Calculated properties

## reaction Ti(N(CH3)2)3(Cp)* → Ti(CH3NCH2)(N(CH3)2)2(Cp)* + H* on Si-terminated C54-TiSi2(111) precovered with 13.2 H per nm², supercell area of 1.82 nm²
harmonic transition-state theory on rev-vdW-DF2 results
remark: this method missed its lab check on clean surfaces' barriers; the surface itself rearranges; the layer rearranges into a lower form than its reference; the layer has a lower arrangement that the search missed; counts from the reactant's rearranged layer; the top may be too high, as its layer is in a higher form than the reactant's; the search may have missed a lower arrangement of the layer; may include a further rebuilding of the surface; no saddle, and the path may rise further; may be too fast, as any rise to the separated fragments isn't counted
log10(k_f/s⁻¹) at 200 °C: 0.6
log10(k_f/s⁻¹) at 300 °C: 2.5
log10(k_f/s⁻¹) at 400 °C: 3.8

## AlH(CH3)Cl* → Al(CH3)Cl* + H* on the Al-terminated NiAl(100) surface
harmonic transition-state theory on optB88-vdW//rev-vdW-DF2 results
remark: the same calculation in rev-vdW-DF2 missed its lab check on barriers
log10(k_f/s⁻¹) at 200 °C: 9.5
log10(k_f/s⁻¹) at 300 °C: 10.1
log10(k_f/s⁻¹) at 400 °C: 10.6
base-10 logarithm of the per-site reverse rate constant in s⁻¹ at 300 °C and unit coverages: 9.5
log10 of the reactive sticking probability at 300 °C: 0.0

## reaction Hf(CpH)(NH2)* → Hf(CpH)* + NH2* on Hf/N-terminated HfN(100)
harmonic transition-state theory on rev-vdW-DF2 results
remark: this method missed its lab check on barriers
log10(k_f/s⁻¹) at 200 °C: -0.1
log10(k_f/s⁻¹) at 300 °C: 2.1
log10(k_f/s⁻¹) at 400 °C: 3.7
base-10 logarithm of the per-site reverse rate constant in s⁻¹ at 300 °C and unit coverages: 11.4

## BH2OC(CF3)(CHC(CF3)(O))* → hfac* + BH2* on Rh(100), hfac: hexafluoroacetylacetonate
harmonic transition-state theory on RPBE//rev-vdW-DF2 results
remark: a lower, chelated state may have been missed
log10(k_f/s⁻¹) at 200 °C: 6.1
log10(k_f/s⁻¹) at 300 °C: 7.3
log10(k_f/s⁻¹) at 400 °C: 8.1

## reaction Co(acac)2* → Co(acac)* + acac* on Si-terminated CoSi2(111) precovered with 2.7 N(CH3)2 per nm², 1.49 nm² cell, acac: acetylacetonate
harmonic transition-state theory on rev-vdW-DF2 results
remark: this method missed its lab check on clean surfaces' barriers; may be too fast, as any rise to the separated fragments isn't counted
log10(k_f/s⁻¹) at 200 °C: 12.4
log10(k_f/s⁻¹) at 300 °C: 12.8
log10(k_f/s⁻¹) at 400 °C: 13.0
log10 of the reactive sticking coefficient at 300 °C, neglecting site blocking by the layer: 0.0

## the reaction Ta(NH2)Cp(CO)3* → Ta(NH2)Cp(CO)2* + CO* on N-terminated ε-TaN(10-11)
harmonic transition-state theory on rev-vdW-DF2 results
remark: this method missed its lab check on barriers; no saddle was found on the path
log10(k_f/s⁻¹) at 200 °C: 12.2
log10(k_f/s⁻¹) at 300 °C: 12.6
log10(k_f/s⁻¹) at 400 °C: 12.9
base-10 logarithm of the per-site reverse rate constant in s⁻¹ at 300 °C and unit coverages: 0.0

## reaction Si2Cl6* → SiCl2SiCl3* + Cl* on Si-terminated PtSi(011) (axes b < a < c) precovered with 3.8 CH2CHCH2 per nm², supercell area of 1.58 nm²
harmonic transition-state theory on RPBE//rev-vdW-DF2 results
remark: the barrier may be too high, as the path starts above the reactants' lowest state; the barrier may be too low, as DFT didn't follow the whole path; may be too fast, as any rise to the separated fragments isn't counted; the reactant is unbound in this method, so this means little
log10(k_f/s⁻¹) at 200 °C: 1.1
log10(k_f/s⁻¹) at 300 °C: 3.2
log10(k_f/s⁻¹) at 400 °C: 4.7

## reaction ZrI* + H* → Zr* + HI* on Al-terminated D023-ZrAl3(110)
harmonic transition-state theory on optB88-vdW//rev-vdW-DF2 results
remark: the same calculation in rev-vdW-DF2 missed its lab check on barriers; no saddle was found on the path
log10(k_f/s⁻¹) at 200 °C, per site at unit coverages: -13.6
log10(k_f/s⁻¹) at 300 °C, per site at unit coverages: -8.6
log10(k_f/s⁻¹) at 400 °C, per site at unit coverages: -5.2
base-10 logarithm of the per-site reverse rate constant in s⁻¹ at 300 °C and unit coverages: 12.9

## the reaction Si2Cl6* → SiCl2SiCl3* + Cl* on Ni/Si-terminated NiSi(111) precovered with 5.2 Cl per nm², 1.16 nm² cell
harmonic transition-state theory on RPBE//rev-vdW-DF2 results
remark: the barrier may be too high, as the path starts above the reactants' lowest state; the layer rearranges into a higher form than its reference, and a lower one may exist; the search may have missed a lower arrangement of the layer; may be too fast, as any rise to the separated fragments isn't counted; the reactant is unbound in this method, so this means little
log10(k_f/s⁻¹) at 200 °C: -15.4
log10(k_f/s⁻¹) at 300 °C: -10.6
log10(k_f/s⁻¹) at 400 °C: -7.3

## N2H4(ads) → NH2NH(ads) + H(ads) on Ru(0001) with 1.3 nm⁻² of preadsorbed 2,3-dimethylbutadiene, 1.59 nm² cell, dmbd: 2,3-dimethylbutadiene
harmonic transition-state theory on r2SCAN+rVV10//rev-vdW-DF2 results
remark: the same calculation in rev-vdW-DF2 missed its lab check on clean surfaces' barriers
log10(k_f/s⁻¹) at 200 °C: 5.7
log10(k_f/s⁻¹) at 300 °C: 7.0
log10(k_f/s⁻¹) at 400 °C: 8.0
base-10 logarithm of the per-site reverse rate constant in s⁻¹ at 300 °C and unit coverages: -0.4

## loss of one H atom from adsorbed Si2H6 to the Ir(211) surface, leaving SiH3SiH2* and H*, at a fluorine precoverage of 12.8 atoms per nm², supercell area of 1.09 nm²
harmonic transition-state theory on optB88-vdW//rev-vdW-DF2 results
remark: the same calculation in rev-vdW-DF2 missed its lab check on clean surfaces' barriers; the layer rearranges into a higher form than its reference, and a lower one may exist; a pose with a barely broken bond is lower; an adsorbed state may be short-lived; it may split as it lands; the barrier may be too low, as DFT didn't follow the whole path; an earlier saddle may be higher
log10(k_f/s⁻¹) at 200 °C: 10.0
log10(k_f/s⁻¹) at 300 °C: 10.6
log10(k_f/s⁻¹) at 400 °C: 11.0

## CH3CH(CH3)OH(ads) → CH3CH(CH3)O(ads) + H(ads) on Mo(110) at a CH2CHCHCH2 precoverage of 1.8 nm⁻², supercell area of 1.12 nm²
harmonic transition-state theory on RPBE//rev-vdW-DF2 results
remark: the layer has a lower arrangement that the search missed; may be too fast, as any rise to the separated fragments isn't counted; the reactant is unbound in this method, so this means little
log10(k_f/s⁻¹) at 200 °C: 10.8
log10(k_f/s⁻¹) at 300 °C: 11.2
log10(k_f/s⁻¹) at 400 °C: 11.5

## dissociation of adsorbed CH2OH to adsorbed CH2 and OH on Si-terminated HfSi(210) (lattice constants b < c < a)
harmonic transition-state theory on r2SCAN+rVV10//rev-vdW-DF2 results
remark: the same calculation in rev-vdW-DF2 missed its lab check on barriers
log10(k_f/s⁻¹) at 200 °C: 9.3
log10(k_f/s⁻¹) at 300 °C: 10.0
log10(k_f/s⁻¹) at 400 °C: 10.5
base-10 logarithm of the per-site reverse rate constant in s⁻¹ at 300 °C and unit coverages: -7.4

## reaction RhF6* + H* → RhF5* + HF* on Si-terminated MnP-type RhSi(011) (axes b < a < c) precovered with 12.6 H per nm², supercell area of 1.58 nm²
harmonic transition-state theory on rev-vdW-DF2 results
remark: this method missed its lab check on clean surfaces' barriers; it may split as it lands; the layer rearranges into a higher form than its reference, and a lower one may exist; only an estimate, as no saddle converged; may be too fast, as any rise to the separated fragments isn't counted
log10(k_f/s⁻¹) at 200 °C, per site at unit coverages: -0.9
log10(k_f/s⁻¹) at 300 °C, per site at unit coverages: 1.7
log10(k_f/s⁻¹) at 400 °C, per site at unit coverages: 3.4

## the reaction Al(CH3CH(CH2)CH3)3Cl* + NiCl* → Al(CH3CH(CH2)CH3)2Cl* + Ni(CH3CH(CH2)CH3)Cl* on Al-terminated Ni2Al3(10-11)
harmonic transition-state theory on optB88-vdW//rev-vdW-DF2 results
remark: the same calculation in rev-vdW-DF2 missed its lab check on barriers; the saddle is only one stage's, and another may be higher; DFT didn't follow the whole path; the saddle is mainly another motion than the bond's breaking
log10(k_f/s⁻¹) at 200 °C, per site at unit coverages: 5.2
log10(k_f/s⁻¹) at 300 °C, per site at unit coverages: 6.5
log10(k_f/s⁻¹) at 400 °C, per site at unit coverages: 7.4
base-10 logarithm of the per-site reverse rate constant in s⁻¹ at 300 °C and unit coverages: 1.1

## Al(CH3)2Cl* → Al(CH3)2* + Cl* on Al/Rh-terminated RhAl(110) with 5.9 Cl per nm² already adsorbed, supercell area of 1.01 nm²
harmonic transition-state theory on rev-vdW-DF2 results
remark: this method missed its lab check on clean surfaces' barriers; the layer rearranges into a higher form than its reference, and a lower one may exist; an adsorbed state may be short-lived; only an estimate, as no saddle converged; may be too fast, as any rise to the separated fragments isn't counted
log10(k_f/s⁻¹) at 200 °C: 5.8
log10(k_f/s⁻¹) at 300 °C: 7.2
log10(k_f/s⁻¹) at 400 °C: 8.1

## the reaction Ru(Me-amd)2(CO)2* → Ru(CH3NC(CH3)NCH2)(Me-amd)(CO)2* + H* on Al-terminated RuAl(100) precovered with 1.9 Me-amd per nm², 1.61 nm² cell, Me-amd: N,N'-dimethylacetamidinate
harmonic transition-state theory on rev-vdW-DF2 results
remark: this method missed its lab check on clean surfaces' barriers; may be too fast, as any rise to the separated fragments isn't counted
log10(k_f/s⁻¹) at 200 °C: 1.1
log10(k_f/s⁻¹) at 300 °C: 3.3
log10(k_f/s⁻¹) at 400 °C: 4.8

## reaction Al(Me-amd)(CH3)* → Al(Me-amd)* + CH3* on Al/Cu-terminated η2-CuAl(001) (axes b < c < a), Me-amd: N,N'-dimethylacetamidinate
harmonic transition-state theory on RPBE//rev-vdW-DF2 results
log10(k_f/s⁻¹) at 200 °C: 4.0
log10(k_f/s⁻¹) at 300 °C: 5.7
log10(k_f/s⁻¹) at 400 °C: 6.9
base-10 logarithm of the per-site reverse rate constant in s⁻¹ at 300 °C and unit coverages: 13.1

## NH3_ads + I_ads → NH2_ads + HI_ads on mixed Al/Cu-terminated θ-CuAl2(101)
harmonic transition-state theory on r2SCAN+rVV10//rev-vdW-DF2 results
remark: the same calculation in rev-vdW-DF2 missed its lab check on barriers; only an estimate, as no saddle converged
log10(k_f/s⁻¹) at 200 °C, per site at unit coverages: -4.2
log10(k_f/s⁻¹) at 300 °C, per site at unit coverages: -1.2
log10(k_f/s⁻¹) at 400 °C, per site at unit coverages: 0.8
base-10 logarithm of the per-site reverse rate constant in s⁻¹ at 300 °C and unit coverages: 10.6

## *HCO → *CO + *H on the Si/Ti-terminated Ti5Si3(0001) facet
harmonic transition-state theory on RPBE//rev-vdW-DF2 results
remark: the program warned about an electronic state
log10(k_f/s⁻¹) at 200 °C: 5.2
log10(k_f/s⁻¹) at 300 °C: 6.7
log10(k_f/s⁻¹) at 400 °C: 7.7
base-10 logarithm of the per-site reverse rate constant in s⁻¹ at 300 °C and unit coverages: 0.7

## the reaction SiH3N(CH3)2* → N(CH3)2* + SiH3* on Si-terminated TaSi2(10-12) precovered with 7.9 Br per nm², 1.53 nm² cell
harmonic transition-state theory on RPBE//rev-vdW-DF2 results
remark: the surface itself rearranges; an adsorbed state may be short-lived; it may split as it lands; the layer has a lower arrangement that the search missed; the saddle has no imaginary mode on a rigid slab; the layer rearranges into a higher form than its reference, and a lower one may exist; may include a further rebuilding of the surface; a lower path, on which other bonds change too, may exist; may be too fast, as any rise to the separated fragments isn't counted; the reactant is unbound in this method, so this means little
log10(k_f/s⁻¹) at 200 °C: -43.6
log10(k_f/s⁻¹) at 300 °C: -34.4
log10(k_f/s⁻¹) at 400 °C: -28.0

## reaction cyclo[CCHCHCHCH]* → cyclo[CCCHCHCH]* + H* on Mo/N-terminated β-Mo2N(001)
harmonic transition-state theory on RPBE//rev-vdW-DF2 results
log10(k_f/s⁻¹) at 200 °C: 8.3
log10(k_f/s⁻¹) at 300 °C: 9.2
log10(k_f/s⁻¹) at 400 °C: 9.8
base-10 logarithm of the per-site reverse rate constant in s⁻¹ at 300 °C and unit coverages: 7.4

## the reaction HI* → H* + I* on Si-terminated NbSi2(10-12) precovered with 9.8 Si per nm², 1.53 nm² cell
harmonic transition-state theory on rev-vdW-DF2 results
remark: this method missed its lab check on clean surfaces' barriers; an adsorbed state may be short-lived; no saddle, as the path falls straight to the products
log10(k_f/s⁻¹) at 200 °C: 13.0
log10(k_f/s⁻¹) at 300 °C: 12.8
log10(k_f/s⁻¹) at 400 °C: 12.6

## SiBr3Cl* → SiBr2Cl* + Br* on the Si-terminated (10-11) surface of hexagonal MoSi2
harmonic transition-state theory on rev-vdW-DF2 results
remark: this method missed its lab check on barriers; the surface itself rearranges
log10(k_f/s⁻¹) at 200 °C: 7.0
log10(k_f/s⁻¹) at 300 °C: 8.0
log10(k_f/s⁻¹) at 400 °C: 8.7
base-10 logarithm of the per-site reverse rate constant in s⁻¹ at 300 °C and unit coverages: -1.0
log10 of the reactive sticking probability at 300 °C: -4.8